Calculated properties

SiC (carborundum) (P6₃/mmc, no. 194); PET-OMat-S (machine-learned potential); energy relative to the P63mc phase: 786.2 meV atom⁻¹